The point defect Cl_N (site 2 of 2) in tantalum niobium nitride (TaNbN) (P31m, #157) (1 out of 9) was studied in PET-OMat-S (machine-learned potential), where its substitutional energy equals 4.96 eV.
The point defect Sb_S (site 2 of 4) in tungsten molybdenum sulfide (W3MoS8) (P-6m2, #187) (1 out of 24) was studied in r²SCAN+D3(BJ), where its substitutional energy equals 3.07 eV.
The point defect Ga_Ti in K2PtCl6-type rubidium hexachlorotitanate (1 out of 4) was studied in PBE, where its substitutional energy equals 4.56 eV.
Within r²SCAN+SOC, the point defect Cl_C (next to 3 Hf and 3 W) in hafnium tungsten carbide (Hf2W2C3) (R-3m, #166) (1 out of 12) (remark: doubtful: it includes the strain energy of another functional's geometry) is found to have a substitutional energy of 2.93 eV.
The point defect Ni_Zn in magnesium zinc oxide (MgZnO2) (P3m1, #156) (1 out of 9) was studied in BLYP (remark: doubtful: it includes the strain energy of another functional's geometry), where its substitutional energy equals 2.43 eV.
The point defect Ni_Cu in intermetallic W2CuAl5 (Cmmm, #65) (biaxial ε_∥ = +1.6% on (110), doping level 1/4) was studied in PW91 (remark: doubtful: it includes the strain energy of another functional's geometry), where its substitutional energy equals 0.01 eV.
C substituting for N in Ca2NH (P-3m1) (1 in 9) was studied in RPBE+D3 (remark: doubtful: it includes the strain energy of another functional's geometry), where its substitutional energy equals 3.82 eV.
Within SevenNet-0 (machine-learned potential), the point defect Sn_In in intermetallic Au3AgIn (P3m1, #156) (1 out of 6) is found to have a substitutional energy of 0.13 eV.
Within PBEsol, the point defect Zn_Al (site 2 of 2) in In4Al2N5P (Cm, #8) (1 out of 4) is found to have a substitutional energy of 2.10 eV.
Within SevenNet-l3i5 (machine-learned potential), Cd substituting for Mg in MgZnGe2O6 (R3) (1 in 4) is found to have a substitutional energy of 3.90 eV.
Within SevenNet-0 (machine-learned potential), the point defect Zn_Al (site 3 of 5) in GaAl5As4Sb2 (P1, #1) (1 out of 10) is found to have a substitutional energy of 0.29 eV.
The point defect Sb_Sn (site 1 of 2) in Sn3GeO8 (C2/m, #12) (1 out of 12) was studied in PBEsol, where its substitutional energy equals 1.28 eV.